Calculated properties

Within DFT-r2SCAN, CaPtSi2 in No. 63 is found to have a net moment of 0.00 μB/atom.
Within DFT-r2SCAN, W24Mo7Sn in No. 225 is found to have a density of 16.92 g/cm³, an energy above competing phases of 53 meV/atom, a cohesive energy of 7.26 eV/atom and a states at Fermi level of 0.32 per eV per atom.
MgZnSn(11-23) surface in No. 186 was studied in DFT-r2SCAN, where its surface energy equals 0.75 J/m2.
CrMn2AlB4(110) surface in No. 47 was studied in DFT-r2SCAN, where its surface energy equals 2.17 J/m2.
CuAu I(101) surface was studied in RPBE (remark: on (101), next to Au and Cu), where its barrier to splitting gaseous H2 in RPBE equals 0.85 eV, its transition-state energy for splitting H2 in RPBE equals 0.85 eV and its energy of H2's fragments side by side in RPBE equals 0.68 eV.
Ba4Ag3In(210) surface in No. 6 was studied in DFT-r2SCAN, where its surface energy equals 0.45 J/m2.
HfCoSi in No. 62 was studied in DFT-r2SCAN, where its largest atomic moment equals 0.80 μB, its magnetisation equals 0.22 T, its size of the spin polarisation at Fermi level equals 16 % and its lead of parallel spins over the best other order equals 17 meV per magnetic atom.
Within RPBE, Y3Ni2Ga9 in Immm (remark: −0.38 eV on another face) is found to have an adsorption energy of H by RPBE of -0.15 eV.
Within DFT-HSE06, BaSrTi2O6 in No. 123 is found to have a calculated band gap of 3.29 eV. In the lab, Ba0.5Sr0.5TiO3 (alloy, Pm-3m) shows an optical gap of 3.05 eV (film, spin-coated at 5500 rpm on Si(100), annealed 850 C, reflectance Tauc plot).
Co3Be5(110) surface in No. 229 was studied in DFT-r2SCAN (remark: on the CoBe3 side of (110), O next to Be and Co, H to Co), where its barrier to splitting adsorbed H2O in r2SCAN equals 0.66 eV, its transition-state energy for splitting H2O in r2SCAN equals -0.052 eV and its energy of H2O's fragments side by side in r2SCAN equals -1.70 eV.
CaAg2S2 in No. 164 was studied in DFT-r2SCAN, where its energy of formation equals -1.04 eV/atom.
Within r2SCAN+rVV10, RbCuZrSe3 in Cmcm is found to have an energy of formation of -1.33 eV/atom.
Zr6C5O(131) surface in No. 12 was studied in DFT-r2SCAN, where its work function equals 3.12 eV.
ilmenite CdTiO3 was studied in the study of doping limits (r2SCAN, against HSE06's band edges), where its n-type doping limit below the conduction-band bottom equals 0.88 eV and its p-type doping limit above the valence-band top equals 1.70 eV.
Within DFT-HSE06, ScCrTeO6 in No. 150 is found to have a calculated band gap of 4.09 eV.
Within RPA, on RPBE's structures, the (0001) surface of Zr2N in P-3m1 (sites: 1) is found to have an adsorption energy of Cl in the RPA of -3.11 eV.
Nb5S2 in No. 139 was studied in DFT-r2SCAN, where its density equals 7.15 g/cm³, its energy above competing phases equals 40 meV/atom, its cohesive energy equals 6.10 eV/atom and its states at Fermi level equals 0.65 per eV per atom.
LiY27B53 in No. 187 was studied in DFT-r2SCAN, where its energy of formation equals -0.59 eV/atom.
Within r2SCAN+rVV10, LiLa3Ga10 in No. 47 is found to have a shear modulus of 47 GPa and a Young's modulus of 116 GPa.
Within DFT-r2SCAN, Sb17S27(010) surface in No. 1 is found to have a surface energy of 0.15 J/m2.
ErBiO3 in No. 161 was studied in r2SCAN+rVV10, where its density equals 9.31 g/cm³ and its energy above competing phases equals 40 meV/atom.
ScZr2N2(105) surface in No. 71 was studied in DFT-r2SCAN, where its work function equals 2.81 eV.
HfTiCN in No. 160 was studied in r2SCAN+rVV10, where its net moment equals 0.00 μB/atom.
A Cl interstitial defect (Cl_i) in In4SnSe4 in No. 205 was studied in the study of a defect (r2SCAN, against HSE06's band edges), where its defect's formation energy in mid-gap, under the growth that favours it equals 0.69 eV and its interstitial's formation energy in mid-gap, from its element equals -1.01 eV.